With LDA, we obtain for Bi substituting for Nb in NbReS4 in P-1 (1 in 6) (remark: doubtful: it includes the strain energy of another functional's geometry) a substitution energy E_sub of 4.1 eV.

With PBEsol, we obtain for Ta substituting for Cd in CdSe in Fm3̄m (1-in-27 replacement) a substitution energy E_sub of 0.1 eV.

Calculations on In substituting for Nb in A15 Nb₃Te (1-in-24 replacement) with r²SCAN+SOC yield a substitution energy E_sub of 2.3 eV.

With r2SCAN, we obtain for Sb substituting for Te in Na₃TeH in P6₃/mmc (1-in-6 replacement) a substitution energy E_sub of 2.6 eV.

Calculations on Rh substituting for Pt in L12 VPt₃ (1-in-24 replacement) with PET-OMat-S (machine-learned potential) yield a substitution energy E_sub of 0.0 eV.

With LDA, we obtain for I substituting for Se (site 3 of 4) in W3VSe8 in P-6m2 (1 in 24) (remark: doubtful: it includes the strain energy of another functional's geometry) a substitution energy E_sub of 0.9 eV.

With optB88-vdW, we obtain for Na substituting for Sc in rock-salt ScS in Fm-3m (1 in 16) (remark: doubtful: it includes the strain energy of another functional's geometry) a substitution energy E_sub of 0.5 eV.

Calculations on Zr substituting for Sc (14-fold site) in Sc3VRu4 in P4/mmm (1 in 12) with HSE06 yield a substitution energy E_sub of -0.4 eV.